Calculated properties

Sr₂CoScAsO₃ in P4/nmm by r²SCAN => rigidity modulus 58 GPa, Young's modulus (Y) 145 GPa
Sr₂SiS₄ in P2₁/m by r2SCAN+rVV10 => rigidity modulus 21 GPa, Young's modulus (Y) 54 GPa
HfIrCu in Pnma by r²SCAN => rigidity modulus 38 GPa, Young's modulus (Y) 106 GPa
MnGa₂O₂F₄ in P4₂/mnm by r²SCAN => rigidity modulus 60 GPa, Young's modulus (Y) 158 GPa
Y₃InO₆ in Ia3̄ by r2SCAN+rVV10 => rigidity modulus 60 GPa, Young's modulus (Y) 159 GPa
Y₂BC₂ in I4/mmm by PBEsol => rigidity modulus 39 GPa, Young's modulus (Y) 106 GPa
Sr₅Bi₃O in Pnma by r2SCAN+rVV10 => rigidity modulus 17 GPa, Young's modulus (Y) 44 GPa
Y₂ReO₅ in P4/n by r²SCAN => rigidity modulus 70 GPa, Young's modulus (Y) 181 GPa
Cd₂Sn₂Sb₃P in C2 by r²SCAN => rigidity modulus 22 GPa, Young's modulus (Y) 58 GPa
Sr₂Mn₃O₈ in C2/m by r²SCAN => rigidity modulus 54 GPa, Young's modulus (Y) 143 GPa
PbSnSe2 in R-3m by r2SCAN+rVV10 => rigidity modulus 32 GPa, Young's modulus (Y) 80 GPa
Ca₂CoTaO₆ in P2₁/m by r2SCAN+U => rigidity modulus 90 GPa, Young's modulus (Y) 230 GPa
LuMoSi in Pnma by r²SCAN => rigidity modulus 87 GPa, Young's modulus (Y) 216 GPa
HfGe2 in Cmcm by r2SCAN+rVV10 => rigidity modulus 78 GPa, Young's modulus (Y) 194 GPa
KSrNb₂O₆ in P4/mmm by r2SCAN+rVV10 => rigidity modulus 112 GPa, Young's modulus (Y) 284 GPa
Sr₄GaSn₃ in Pmm2 by r²SCAN => rigidity modulus 26 GPa, Young's modulus (Y) 62 GPa